two-atom system of uncharged Cr and Tc in free space, lowest-lying state found, rV(r)/(Z_1Z_2) in atomic units / scalar-relativistic r²SCAN (remark: not checked against measurements; r2SCAN's free Tc atom has a configuration that isn't the lowest in CCSD(T)) / screening function χ at an internuclear separation of 1.5 Å: 0.000250 / screening function χ at an internuclear separation of 1.6 Å: 1.16e-05 / screening function χ at an internuclear separation of 1.8 Å: -0.000177
two-atom system of uncharged Fe and Nb in free space, lowest-lying state found, rV(r)/(Z_1Z_2) in atomic units / scalar-relativistic r²SCAN (remark: not checked against measurements) / screening function χ at an internuclear separation of 0.25 Å: 0.176 / screening function χ at an internuclear separation of 0.3 Å: 0.138 / screening function χ at an internuclear separation of 0.35 Å: 0.107 / screening function χ at an internuclear separation of 0.4 Å: 0.0855 / screening function χ at an internuclear separation of 0.45 Å: 0.0689 / screening function χ at an internuclear separation of 0.5 Å: 0.0558
two-atom system of uncharged Zr and In in free space, lowest-lying state found, rV(r)/(Z_1Z_2) in atomic units / scalar-relativistic r²SCAN (remark: not checked against measurements) / screening function χ at an internuclear separation of 0.7 Å: 0.0242 / screening function χ at an internuclear separation of 0.8 Å: 0.0164 / screening function χ at an internuclear separation of 0.9 Å: 0.0113 / screening function χ at an internuclear separation of 1 Å: 0.00797
two-atom system of uncharged Kr and Cs in free space, lowest-lying state found, rV(r)/(Z_1Z_2) in atomic units / scalar-relativistic r²SCAN (remark: not checked against measurements) / screening function χ at an internuclear separation of 0.3 Å: 0.120 / screening function χ at an internuclear separation of 0.35 Å: 0.0958 / screening function χ at an internuclear separation of 0.4 Å: 0.0753 / screening function χ at an internuclear separation of 0.45 Å: 0.0602 / screening function χ at an internuclear separation of 0.5 Å: 0.0493 / screening function χ at an internuclear separation of 0.6 Å: 0.0346
two-atom system of uncharged Co and Ru in free space, lowest-lying state found, rV(r)/(Z_1Z_2) in atomic units / scalar-relativistic r²SCAN (remark: not checked against measurements; r2SCAN's free Co atom has a configuration that isn't the lowest in CCSD(T)) / screening function χ at an internuclear separation of 0.9 Å: 0.00931 / screening function χ at an internuclear separation of 1 Å: 0.00612 / screening function χ at an internuclear separation of 1.1 Å: 0.00396 / screening function χ at an internuclear separation of 1.2 Å: 0.00250 / screening function χ at an internuclear separation of 1.3 Å: 0.00153 / screening function χ at an internuclear separation of 1.4 Å: 0.000894
an isolated pair of neutral Fe and Au atoms, lowest electronic state found, the interaction energy over the bare nuclei's repulsion / scalar-relativistic r²SCAN (remark: not checked against measurements) / screening function χ at an internuclear separation of 0.35 Å: 0.0874 / screening function χ at an internuclear separation of 0.4 Å: 0.0677 / screening function χ at an internuclear separation of 0.45 Å: 0.0535 / screening function χ at an internuclear separation of 0.5 Å: 0.0429 / screening function χ at an internuclear separation of 0.6 Å: 0.0277 / screening function χ at an internuclear separation of 0.7 Å: 0.0177
two-atom system of uncharged C and Ti in free space, lowest-lying state found, rV(r)/(Z_1Z_2) in atomic units / scalar-relativistic r²SCAN (remark: not checked against measurements) / screening function χ at an internuclear separation of 0.35 Å: 0.155 / screening function χ at an internuclear separation of 0.4 Å: 0.128 / screening function χ at an internuclear separation of 0.45 Å: 0.107 / screening function χ at an internuclear separation of 0.5 Å: 0.0898
an isolated pair of neutral B and V atoms, lowest electronic state found, the interaction energy over the bare nuclei's repulsion / scalar-relativistic r²SCAN (remark: not checked against measurements; r2SCAN's free V atom has a configuration that isn't the lowest in CCSD(T)) / screening function χ at an internuclear separation of 0.6 Å: 0.0614 / screening function χ at an internuclear separation of 0.7 Å: 0.0404 / screening function χ at an internuclear separation of 0.8 Å: 0.0259 / screening function χ at an internuclear separation of 0.9 Å: 0.0165 / screening function χ at an internuclear separation of 1 Å: 0.0103 / screening function χ at an internuclear separation of 1.1 Å: 0.00628